Simulation summary

When the reaction O-H* + WCl5 → O-WCl4* + HCl at a full inhibitor layer of bis(dimethylamino)dimethylsilane (bound by SiMe2(NMe2)2 + H* → SiC4H12N* + C2H7N; 1.8 per nm²) on amorphous Al2O3 with 7.2 OH per nm² (1.11 nm² cell) is calculated with r2SCAN+rVV10 (remark: one patch of a glass that a learned potential made; the slab has a lower form), the d_TS(H–Cl), reacting atoms is 1.51 Å, the d_TS(W–O), reacting atoms is 1.87 Å, the d_TS(O–H), reacting atoms is 1.27 Å and the d_TS(W–Cl), reacting atoms is 2.63 Å.
When the reaction O-H* + MoO2Cl2 → O-MoO2Cl* + HCl at a full inhibitor layer of HCOOH (bound by HCOOH + OH* → CHO2* + H2O; 4.1 per nm²), less one molecule per cell, on a-SiO2 slab with 4.1 surface OH per nm² (1.45 nm² supercell) is calculated with r2SCAN+rVV10 (remark: one patch of a glass that a learned potential made; the slab has a lower form), the d_TS(H–Cl), reacting atoms is 1.46 Å, the d_TS(Mo–O), reacting atoms is 2.14 Å, the d_TS(O–H), reacting atoms is 1.35 Å and the d_TS(Mo–Cl), reacting atoms is 2.73 Å.